Computed values

Calculations on ZrPt5Co2 [#139] (non-spin-polarized) with HSE12s yield a calculated band gap Eg of 0.00 eV.
Calculations on C12H10N2Te2 [#1] with HSE06+D3(BJ) yield a calculated band gap Eg of 2.47 eV.
Calculations on Mg5HgO6 [C2/m] with GGA-PBEsol yield a calculated band gap Eg of 1.50 eV.
Calculations on SnC2N2Se2 [P-1] with r²SCAN+rVV10 yield a calculated band gap Eg of 2.34 eV.
Calculations on In2Al2Ga2Te5Se [#8] with HSE06+D3 yield a calculated band gap Eg of 1.76 eV.
Calculations on Mg2ZnSe2Te [Cmc21] with PBE0 yield a calculated band gap Eg of 3.74 eV.
Calculations on CH6N4O4 [#14] (P = 4 GPa) with DD-r²SCANH (remark: doubtful: the step to a band edge, which was taken from another method's bands, may not hold here) yield a calculated band gap Eg of 4.92 eV.
With HSE06 hybrid DFT, we obtain for BaLiZnAl [#160] a calculated band gap Eg of 0.00 eV.